With DD-r²SCAN, we obtain for an Al dopant on a Hf site neighboring a Si dopant on a Hf site in orthorhombic hafnia (Pca21, no. 29) (most favourable atomic arrangement for each defect charge) (remark: not checked against measurements) a lowest principal value of the force dipole tensor at defect charge q = -3, Fermi level at the top of the valence band (positive when it dilates the crystal) of 2.0 eV, a median eigenvalue of P_ij for q = -3 and E_F = E_v (positive = lattice expansion) of 14.5 eV and an elastic dipole tensor, max. principal value (q = -3, E_F at VBM, > 0 for expansion) of 25.3 eV. Calculations on a perovskite SrZrO3 supercell of 8 formula units with 1 Zr replaced by Ga and another 1 by Ta (zero-stress geometry in P-1, lowest-energy atomic arrangement found, axes chosen so that a_pc ≤ b_pc ≤ c_pc) with DFT-LDA (remark: the same calculation in r2SCAN+rVV10 missed its lab check) yield a soft-mode frequency ω_s in the a direction of 89 cm⁻¹, a b-axis soft-mode frequency of 163 cm⁻¹, a soft-mode frequency ω_s in the c direction of 80 cm⁻¹, a proportion of the ionic dielectric response along a arising from the soft phonon of 0.12, a Δε_soft/ε_ion along b of 0.10 and a c-axis soft-mode contribution normalized to the c-axis ionic dielectric constant of 0.19. With PBEsol ΔSCF on r²SCAN+rVV10 geometries, we obtain for a surface Co atom (bonded to 7 Si, and to I of the adsorbate; 0.5 Å below the adsorbate-free surface's top heavy atom; one of 2 alike) beside intact adsorbed HfI4 on pristine CoSi2(111) terminated by a complete Si–Co–Si triple layer (adsorbed at an areal density of 0.91/nm²) (remark: its lab check passed, but had no case like this; at best metastable, as a reacted form is lower) a Co 2p3/2 CLS relative to the substrate component of -0.23 eV. Calculations on Zn and Si co-doped wurtzite GaN (8.33% and 8.33% of cation sites, respectively) ((0001) thin film, in-plane biaxial strain 0%, one Ga40Zn4Si4N48 quasirandom supercell, homogeneous ferroelectric switching along the path through the planar h-BN-like configuration) with r²SCAN+rVV10 (remark: not checked against measurements) yield a ΔE_sw (switching barrier) of 553.8 meV per formula unit, a reaction energy of polarization switching, E_final − E_initial, without dopant rearrangement of 0.7 meV per formula unit and a half the switched polarization along c of 135.7 μC/cm2. With r²SCAN+rVV10, we obtain for tetragonal (P42/nmc) Hf0.5Zr0.5O2 with Ti on 12.5% of the cation sites (clamped to the polar phase's (111) plane at -2% biaxial strain, in its own lowest orientation, one quasi-random Hf14Zr14Ti4O64 cell) (remark: the tetragonal cell is distorted, and is tetragonal only on average) an effective coordination number of titanium of 4.8, a mean bond length at Ti sites of 1.914 Å, an effective coordination number of hafnium of 6.4, a mean bond length at Hf sites of 2.115 Å, an effective coordination number of zirconium of 6.6 and a mean bond length at Zr sites of 2.138 Å. With HSE06//r²SCAN+rVV10, we obtain for the removal of one surface atom as Si(g) on N adsorbed on clean Si(100)-p(2×2) with tilted dimers, 6.8 atoms/nm² (A = 1.18 nm² per surface cell) (remark: not checked against measurements; a rebuilt layer, which a real surface needn't reach; an upper bound) a minimum removal energy over the sites sampled, any ligands coming from the surface of 4.92 eV. Calculations on an O atom (bonded to 3 Ga; 3.68 Å from the defect) at an O vacancy with one H 2.9 Å away (charge -1; as H on metal; the missing O was bonded to 4 Ga; the metals nearest to the vacant site are Ga at 1.4 Å, Ga at 1.5 Å, Ga at 2.4 Å, Ga at 3.5 Å and Ga at 3.8 Å) in amorphous In-Ga oxide (In:Ga = 1:5) with r2SCAN meta-GGA (remark: such values missed their lab check; a learned potential made the glass; metals trap two of the electrons, and in HSE06 such forms are almost never as stable as charge +1) yield a C_Q(¹⁷O) of 6.64 MHz and a η_Q of 0.29. With HSE06 on r²SCAN geometries, we obtain for an In atom (bonded to 6 O; 2.76 Å from the defect) at interstitial H (charge -1; as H on metal; nearest metals Ga at 1.6 Å, In at 2.8 Å, In at 3.1 Å, In at 3.3 Å and Ga at 3.3 Å) in amorphous In-Ga-Zn-O (In:Ga:Zn = 4:1:1) (remark: such values missed their lab check, which had only other elements; a learned potential made the glass; usually not the lowest form at this charge) an indium-115 quadrupolar coupling C_Q of 178 MHz. Calculations on an O atom (neighbours Zn at 2.03 Å (which has 5 O), In at 2.11 Å (5 O), In at 2.19 Å (6 O), Zn at 2.21 Å (5 O)) in InGaZnO4 quenched into the amorphous state at 3 K ps⁻¹ (quenched structure 5, no defects, broadening of 1 eV, energy axis shifted so the ZnO peak matches experiment) with LAK with a full core hole on r²SCAN geometries (remark: such values missed their lab check; a learned potential made the glass) yield an onset energy of the oxygen K-edge NEXAFS spectrum at the 0.25 Mb level of 531.19 eV, a centroid energy of the O K-edge absorption spectrum between 528 and 548 eV of 538.32 eV, an E_peak (O K-edge XAS, peak 1 of 3) of 532.7 eV, an energy position of oxygen K-edge XANES peak 2 of 3 of 535.6 eV and a photon energy at the 3rd of 3 O K-edge absorption maxima of 539.5 eV. Calculations on an O atom (bonded to 1 In and 3 Zn; 2.85 Å from the defect) at interstitial H (charge -1; as a hydroxyl; nearest metals Zn at 2.3 Å, Zn at 2.4 Å, Zn at 2.5 Å, In at 2.5 Å and Zn at 2.8 Å) in amorphous In-Ga-Zn oxide (In:Ga:Zn = 5:1:6) with LAK on r²SCAN geometries (remark: such values missed their lab check; a learned potential made the glass; it may ionize in a larger cell; metals trap two of the electrons, and in HSE06 such forms are almost never as stable as charge +1) yield a C_Q(¹⁷O) of -1.03 MHz. With optB88-vdW//rev-vdW-DF2, we obtain for the CH3OH* → CH2OH* + H* step on an Rh(111) slab with 2.5 Me-amd per nm² already adsorbed (1.57 nm² cell, Me-amd: N,N'-dimethylacetamidinate) (remark: the same calculation in rev-vdW-DF2 missed its lab check on clean surfaces' barriers; it binds differently on the clean surface; the clean surface's cell may differ in width) a ΔΔE_TS (covered − clean, each vs. gas phase) of -0.01 eV. With GGA-PBEsol, we obtain for the band of the O-H stretch of OH bonded to Hf and Si (one mode per cell) at the reacting site before the step Hf-O-H* + ZnEt2 → Hf-O-ZnEt* + C2H6 (earlier: HfCl4 binds at O-H and loses Cl as HCl, then H2O replaces the grafted group's Cl with OH, releasing HCl (three times)) on (101) surface of α-cristobalite SiO2 with 4.9 Q³ silanols/nm² (A_cell = 1.6 nm²) (remark: not checked against measurements) an IR band intensity per simulation cell (electric field along the surface normal) of 23 km/mol. Calculations on one impact of a neutral 50 eV Ar atom on reorganized amorphous Si3N4 network with fluorine and NH present (perpendicular impact, aimed 0.33 Å laterally from a H atom 1.0 Å beneath the top and 0.78 Å from a N atom 1.8 Å beneath the top, 0 K slab, at the instant of greatest force on the projectile) with r2SCAN meta-GGA (remark: not checked against measurements; one trajectory, not a mean; a learned potential made the glass) yield a potential energy U, with U = 0 for the slab at rest and the projectile infinitely far away of 11.43 eV. Calculations on the reaction Hf-O + H2 → Hf-H + H-O of one molecule with one Hf-O bond in HfAl2O5 in non-crystalline form (one representative bond of length 2 Å between the attacked Hf (bound to 7 O) and the departing O (bound to 1 Al and 2 Hf, at 103° and 121° to the bond)) with PBE0-D3(BJ) on r²SCAN+rVV10 geometries (remark: the same calculation in r2SCAN+rVV10 missed its lab check on reaction energies; a learned potential made the glass; the search is unsure in glasses with a metal; the attacked bond doesn't fully break) yield a ΔE_rxn (vs. free molecule + empty glass, negative = favourable) of 1.47 eV. Calculations on the aqueous oxidation of the Ge-Si bond of GeH2(OH)-SiH3 (a cluster model of SiGe) by H2O2 with HCl (3 further explicit waters, etchant at 1 mol/L, its parts already together, multistep oxidation) with LC-ωPBE-D3(BJ)/SMD//B3LYP-D4 (remark: this method missed its lab check; no saddle was found, so a constrained structure stands in for it) yield a ΔG‡(TS2) with respect to the separated reactants for Ge–Si bond scission at 25 °C of 90.8 kJ/mol. Calculations on the gas-phase abstraction reaction of SiBr4 with GeH3 to give SiBr3 and GeH3Br with PBE0-D3(BJ)//ωB97X-D3(BJ) yield an enthalpy of reaction at 298 K of 11.7 kJ/mol.